{"compound": "YMoN2", "space_group": "Pnma", "system": "dilute C solute", "method": "r2SCAN", "heat of solution of C on N's site [eV]": 0.65, "heat of solution of C on N's site at saturation [eV]": 1.02, "change of volume by one atom of C on N's site [Å³]": 2.1}
{"compound": "HfTi₄N₆", "space_group": "Cmcm", "system": "carbon dissolved at low concentration", "method": "r2SCAN", "heat of solution of C on N's site [eV]": 1.95, "heat of solution of C on N's site at saturation [eV]": 2.26, "change of volume by one atom of C on N's site [Å³]": 1.3}
{"compound": "Hf₄Zr₃N₈", "space_group": "C2/m", "system": "carbon dissolved at low concentration", "method": "LDA", "heat of solution of C on N's site [eV]": 1.55, "heat of solution of C on N's site at saturation [eV]": 1.55, "change of volume by one atom of C on N's site [Å³]": 2.5}